DFT results

CuHg₂P [Cmcm]; LAK (remark: doubtful); mean density of states in a window of roughly ±0.2 eV centred on EF: 0.319 states/eV per atom
PbC₅ [P3m1]; optB88-vdW; mean density of states in a window of roughly ±0.2 eV centred on EF: 0.167 states/eV per atom
Al₆Ni₅Rh [P4/mmm]; MACE-MPA-0 (machine-learned potential); wavenumber of the lowest-lying optical phonon at the Brillouin zone centre (negative if imaginary): 72.59 cm-1
Sn₃Ge₇C₂ [Cm]; DFT-PBEsol; average volume per atom: 21.7 Å³/atom
TiWS₂Se₂ [P3m1]; PBE+D3(BJ); average volume per atom: 19.1 Å³/atom
WMo3N4 [C2/m]; PET-MAD-S 1.6 (machine-learned potential); modulus of rigidity (Hill average): 167.2 GPa; Young's modulus E in the Hill approximation: 424.5 GPa; Poisson's ratio (Hill): 0.269; aggregate compressional wave velocity VP: 6.950 km/s; aggregate shear-wave velocity VS: 3.907 km/s; elastic Debye temperature θD: 600.8 K
BiAg₄ [Ccce]; MACE-MPA-0 (machine-learned potential); average volume per atom: 22.1 Å³/atom
TiSSe [P6̄m2], lattice fixed to that of MoSSe; DFT (LDA); calculated band gap Eg: 0.00 eV